Computed values

PBEsol gives ordered In$_{0.8}$Al$_{0.2}$P$_{0.4}$Sb$_{0.6}$ in Imm2 (on the lattice of In4AlAs2Sb3) a bulk modulus K of 43 GPa.